DFT results

## KBa<sub>2</sub>As<sub>5</sub> (space group Cmc2<sub>1</sub>, orthorhombic)
r2SCAN+rVV10 results
shear modulus of elasticity: 17 GPa
elastic modulus: 44 GPa

## Y3Co3Si7 (space group Amm2)
DFT-r2SCAN results
ρ: 5.16 g cm⁻³
decomposition energy (negative if stable): 10 meV/atom
cohesion energy: 5.25 eV/atom
electronic density of states at the Fermi level N(E<sub>F</sub>): 0.43 per eV per atom